DFT results

| formula | case | theory | remark | result |
|---|---|---|---|---|
| H interstitial in amorphous In-Ti-O (In:Ti = 5:1) | 155-atom sample no. 5 | HSE06 (relaxed in HSE06) + transition-state theory with r2SCAN prefactors | a learned potential made the glass; the activation energy is too high, to judge by measurements on In-Ga-Zn oxides | E_a from an Arrhenius fit of the defect diffusivity over 100–400 °C, charge state +1 1.29 eV; log D_0 (base 10, D_0 in cm²/s) from the Arrhenius relation D = D_0 exp(-E_a/kT), q = +1, 100 to 400 °C -0.7 |
| oxygen vacancy (V_O) in amorphous indium gallium zinc oxide with In:Ga:Zn = 5:1:3 | 168-atom sample no. 2 | HSE06 + transition-state theory with r2SCAN prefactors | a learned potential made the glass; not checked against measurements; corrected for the glass's own relaxation | E_a from an Arrhenius fit of the defect diffusivity over 100–400 °C, charge state +2 1.30 eV; log D_0 (base 10, D_0 in cm²/s) from the Arrhenius relation D = D_0 exp(-E_a/kT), q = +2, 100 to 400 °C -1.3 |
| oxygen vacancy (V_O) in amorphous gallium zinc oxide with Ga:Zn = 5:1 | 174-atom sample no. 4 | HISS + transition-state theory with r2SCAN prefactors | a learned potential made the glass; not checked against measurements; corrected for the glass's own relaxation | E_a from an Arrhenius fit of the defect diffusivity over 100–400 °C, charge state +2 1.95 eV; log D_0 (base 10, D_0 in cm²/s) from the Arrhenius relation D = D_0 exp(-E_a/kT), q = +2, 100 to 400 °C -0.8 |
| missing oxygen atom in the amorphous In2O3 network | 180-atom sample no. 6 | DD-PBE0 + transition-state theory with r2SCAN prefactors | a learned potential made the glass; not checked against measurements; corrected for the glass's own relaxation | E_a from an Arrhenius fit of the defect diffusivity over 100–400 °C, charge state +2 1.28 eV; log D_0 (base 10, D_0 in cm²/s) from the Arrhenius relation D = D_0 exp(-E_a/kT), q = +2, 100 to 400 °C 0.4 |
| hydrogen interstitial defect in amorphous In-Ga-Zn oxide of metal composition In:Ga:Zn = 1:4:1 | 174-atom sample no. 6 | HISS + transition-state theory with r2SCAN prefactors | a learned potential made the glass; the activation energy is too high, to judge by measurements | E_a from an Arrhenius fit of the defect diffusivity over 100–400 °C, charge state +1 1.36 eV; log D_0 (base 10, D_0 in cm²/s) from the Arrhenius relation D = D_0 exp(-E_a/kT), q = +1, 100 to 400 °C -1.3 |
| oxygen vacancy (V_O) in amorphous indium gallium zinc oxide with In:Ga:Zn = 3:2:1 | 174-atom sample no. 6 | HSE06 + transition-state theory with r2SCAN prefactors | a learned potential made the glass; not checked against measurements; corrected for the glass's own relaxation | E_a from an Arrhenius fit of the defect diffusivity over 100–400 °C, charge state +2 1.77 eV; log D_0 (base 10, D_0 in cm²/s) from the Arrhenius relation D = D_0 exp(-E_a/kT), q = +2, 100 to 400 °C 1.2 |
| oxygen vacancy (V_O) in amorphous indium gallium zinc oxide with In:Ga:Zn = 2:1:1 | 171-atom sample no. 2 | DD-PBE0 + transition-state theory with r2SCAN prefactors | a learned potential made the glass; not checked against measurements; corrected for the glass's own relaxation | E_a from an Arrhenius fit of the defect diffusivity over 100–400 °C, charge state +2 1.24 eV; log D_0 (base 10, D_0 in cm²/s) from the Arrhenius relation D = D_0 exp(-E_a/kT), q = +2, 100 to 400 °C -0.5 |
| interstitial H in amorphous SnO2 | 156-atom sample no. 4 | DD-PBE0 + transition-state theory with r2SCAN prefactors | a learned potential made the glass; the activation energy is too high, to judge by measurements on In-Ga-Zn oxides | E_a from an Arrhenius fit of the defect diffusivity over 100–400 °C, charge state +1 1.20 eV; log D_0 (base 10, D_0 in cm²/s) from the Arrhenius relation D = D_0 exp(-E_a/kT), q = +1, 100 to 400 °C -1.9 |